Si(100)-(2×1), with one H on each dimer atom, etch step (*O)(*Si)(*SiH)SiH + HCl(g) → (*Si)(*SiH)SiHCl + *OH (HCl breaking the Si-O back bond; O inserted in one of its back bonds), 1.18 nm² cell / r²SCAN+rVV10 (remark: so low a frequency is only rough) / lower-bound value of the transition structure's imaginary frequency 82 cm-1
α-cristobalite SiO2(101) with 4.9 Si-H per nm², etch step (*O)3SiH + HF(g) + HF(g) → (*O)3SiF + HF(g) + H2(g) (HF replacing H, with a second HF as the proton's relay), 1.63 nm² cell / r²SCAN+rVV10 / lower-bound value of the transition structure's imaginary frequency 957 cm-1